Simulation summary

* Ca2Ni4ZnP3 (C222), point defect S_P (5-fold site), site fraction 1/9: optPBE-vdW (remark: doubtful: it includes the strain energy of another functional's geometry) substitutional energy -0.16 eV
* ZrZnInAl (Pmmm), point defect Pb_In, site fraction 1/8: r²SCAN substitutional energy 1.00 eV